Simulation summary

Crystal; Symmetry; Functional; Result
Dy2CdS4; Fd-3m; r2SCAN+rVV10; "elastic constant C11 92.5 GPa; elastic constant C12 61.2 GPa; elastic constant C44 30.8 GPa"
BaPdPt2; No. 166; DFT-r2SCAN; "mean net atomic charge of Ba from Bader analysis 1.27 e; mean net atomic charge of Pd from Bader analysis -0.18 e; mean net atomic charge of Pt from Bader analysis -0.55 e"
NaTl3Be2F8; No. 164; DFT-r2SCAN; "abs(CQ) for Be 0.184 MHz; highest Be NQR frequency 0.092 MHz"
Cr4SbSe8; No. 166; DFT-r2SCAN; "plasma frequency ωp 1.37 eV; root-mean-square Fermi velocity 1.98 ×10⁵ m/s; ρ0 × λ 60.6 ×10⁻¹⁶ Ω m²; minimum unscreened plasma frequency 0.89 eV; largest intraband plasma frequency 1.55 eV; ρ × λ (best axis) 47.3 ×10⁻¹⁶ Ω m²"
La3Rh8Pt; No. 166; DFT-r2SCAN; "unscreened Drude plasma frequency ħω_p 3.62 eV; smallest eigenvalue of the unscreened plasma frequency tensor 3.03 eV; lowest plasmon frequency 10.51 eV; plasmonic quality factor −ε1/ε2 at 633 nm 0.38; absorptance averaged over the solar spectrum in the opaque limit 35 %; visible light transmittance of a 10 nm film 18 %"
r-boron nitride; No. 160; r2SCAN+rVV10; "mean net atomic charge of B from Bader analysis 2.30 e; mean net atomic charge of N from Bader analysis -2.30 e"
Cs2KTl3Br6; No. 12; r2SCAN+rVV10; formation enthalpy -1.5 eV atom⁻¹
SrSc2Pt9; No. 166; DFT-r2SCAN; "mean net atomic charge of Sr from Bader analysis 1.43 e; mean net atomic charge of Sc from Bader analysis 1.75 e; mean net atomic charge of Pt from Bader analysis -0.55 e"
Zr3TaFe4; No. 123; DFT-r2SCAN; "distance between the nearest tantalum and iron atoms 2.65 angstrom; distance between the nearest zirconium and iron atoms 2.73 angstrom"
Al2(AsO4)(OH)3; No. 12; DFT-r2SCAN; "hole effective mass along the b axis 1.8 m0; hole effective mass at 15° from the a axis 3.8 m0; effective mass of holes at 15° to the ab-plane normal 21 m0"
AgAu4; I4/m; DFT-r2SCAN; "volume-normalised absorption cross-section of a small spherical particle in water over 400–700 nm 34 μm²/μm³; volume-normalised absorption cross-section of a small spherical particle in water over 700–1350 nm 0.83 μm²/μm³"
La3IrC4; No. 12; DFT-r2SCAN; "hyperbolic bandwidth 0.00 eV; mean imaginary part of the interband dielectric function from 800 to 2500 nm 35"
Rh2AuZn8; No. 12; DFT-r2SCAN; "average Bader volume of Rh 17.5 Å³; average Bader volume of Au 21.0 Å³; average Bader volume of Zn 12.5 Å³"
Zr4SnC2P; P-6m2; DFT-r2SCAN; "reflectivity (450 nm) 43 %; reflectivity (550 nm) 52 %; reflectivity (633 nm) 56 %; reflectivity (650 nm) 57 %"
Y2Co2Si2C; No. 12; DFT-r2SCAN; resistivity–mean free path product along the worst axis 32.3 ×10⁻¹⁶ Ω m²
C20H14CuO10; P-1; r2SCAN+rVV10; magnetic moment per atom 0.0 Bohr magnetons per atom
Sc4Rh5Cu; No. 123; DFT-r2SCAN; "colour parameter L* 74; color coordinate a* 5; CIELAB yellow-blue coordinate b* 10; chroma C* 11"
Ag5ZnGa2; Immm; DFT-r2SCAN; "reflectivity (450 nm) 74 %; reflectivity (550 nm) 76 %; reflectivity (633 nm) 77 %; reflectivity (650 nm) 77 %"
KCoZrS3; No. 11; r2SCAN shifted to the HSE06 gap; "calculated absorption onset relative to the band gap 0.12 eV; threshold energy for direct absorption of 10 per micrometer 1.83 eV; 589 nm absorption coefficient due to k-conserving transitions 6.2 per μm; ideal PCE at 0.5 μm absorber thickness (direct transitions only) 28.3 %"
SrPd; Cmcm; DFT-r2SCAN; "strontium 4d density of states at the Fermi energy per eV per strontium atom 0.23; palladium 4d density of states at the Fermi energy per eV per palladium atom 0.086"
αII-vanadium oxyphosphate; -; r2SCAN+rVV10; "shear modulus 49.0 GPa; Young's modulus (Y) 111 GPa; negative ratio of transverse to axial strain 0.13; calculated density 3.41 g/cm^3; bulk modulus B 36.7 GPa; Ranganathan–Ostoja-Starzewski anisotropy index 3.4"
V6Mn5Co; No. 71; DFT-r2SCAN; "Co-site Vzz -0.18 ×10²¹ V/m²; quadrupole asymmetry parameter for cobalt 0.34; abs(CQ) for Co 1.84 MHz; highest Co NQR frequency 0.389 MHz"
U2Ti; No. 191; DFT-r2SCAN; "reflectivity (450 nm) 68 %; reflectivity (550 nm) 67 %; reflectivity (633 nm) 67 %; reflectivity (650 nm) 67 %"
SrPdZn; No. 187; DFT-r2SCAN; "real part of the dielectric constant at a wavelength of 633 nm -7.7; absorptive part ε2 of the complex permittivity for 633 nm light 13"